Simulation summary

According to r2SCAN+rVV10, Pd_3 supported on the 0.25 ML (2×2) phase of hcp-bound O on Ru(0001) (most stable isomer lying flat on the surface) (remark: the slab's magnetism may be an artefact) has a smallest Pd-Pd separation within the cluster of 2.76 Å, a shortest adsorbate–Ru(surface) distance of 2.61 Å, an overall charge state of the cluster from Bader charge analysis of -0.14 e, a Hirshfeld-partitioned net spin moment on the supported cluster of 0.0 μB and an adhesion energy relative to the free cluster frozen in its supported geometry (positive = bound) of 7.95 eV.